Task: estimate the HISS result for an N dangling bond (backed by two Si) near the interface of SiO2 on Si3N4 (model 2) (5.1 Å into the amorphous Si3N4 from interface 1) (remark: one site in one model; the same calculation in HSE06 missed its lab check).
Answer: E_t − E_v (0/-1), a-Si3N4 1.64 eV